According to DFT (r2SCAN), the Ba2PbZrO6 (01-18) surface (space group #148) has a specific surface energy of 1.1 J/m2.

At the DD-RSH-CAM with spin-orbit coupling level, BaSrCaMgSi2O8 (space group #156) shows a computed E_g^dir − E_g (DD-RSH-CAM) of 0.05 eV.

At the hybrid DFT (HSE06) level, Fe2VAl (space group P4/mmm) shows a computed minimum vertical gap between the valence and conduction bands of 1.20 eV.

According to r²SCAN, against HSE06's band edges, Fe on Al's site in Ba2Al2S5 (space group C2/c) has a donor level below the CBM of 3.94 eV, an acceptor level above the VBM of 2.26 eV and a depth ΔE of the deepest defect level from the closer of E_c and E_v of 2.04 eV.

At the DFT (r2SCAN) level, W42Tc6Si11 (space group Pm) shows a surface energy for the energetically favored orientation and termination of 2.45 J/m2, a WF of the most easily formed facet in its most stable termination of 4.60 eV and a Si fraction of the lowest-energy surface in top view of 77 %.

At the DFT (r2SCAN) level, a neutral S monovacancy in Sr2Cu2ThS5 (space group #12) (S-rich) shows a defect formation energy of 3.6 eV.

According to r²SCAN+rVV10, Sc3Zr2ZnSb3 (space group #193) has a ΔE_f of -0.9 eV atom⁻¹.

According to DFT (r2SCAN), Ni20Zn3B6 (space group #225) has a theoretical density of 8.49 g/cc, a formation energy with respect to competing phases of -13 meV per atom, a cohesive energy of 4.91 eV atom⁻¹ and a density of states at the Fermi level of 0.46 per eV per atom.

According to DFT (r2SCAN), La2AsF2 (space group #164) has an atomic volume of 22 Å³ per atom.

At the DFT (r2SCAN) level, interstitial He in Ta6Ir7Ge2As5 (space group P1) shows a ΔM_tot of the cell on adding one He atom of 0.00 μB.

According to DFT (r2SCAN), VWGaB2 (space group #59) has an atomic volume of 11 Å³ per atom.

According to r²SCAN+rVV10, Ba39TcBi16O16 (space group #139) has a maximum magnetic moment on an individual atom of 2.42 μB, a J_s of 0.00 T and an energy by which FM order is favored over the best competing order of -15 meV per magnetic atom.